{"compound": "F_i in a supercell of m-HfO2(001) between TiN(111) electrode slabs", "system": "separation of 1.3 Å from the electrode's top atomic plane facing interface 1, areal concentration 6.3×10¹³ cm⁻²", "method": "r²SCAN", "remark": "one site in one model; only its sign was checked against measurements", "shift of the electron barrier (positive if the effective work function rises) [eV]": -0.07}